First-principles data

| formula | space group | theory | result |
|---|---|---|---|
| YPt3Ge | P4mm, tetragonal | Ziman's formula (on r2SCAN's electron-phonon coupling, with PBEsol's spin-orbit correction) | (1/ρ)(dρ/dT) of the phonon-limited resistivity at 300 K in r2SCAN with any SOC correction 0.350 % per K |
| NbVO5 | Cc, monoclinic | r2SCAN | static relative permittivity 24.2 |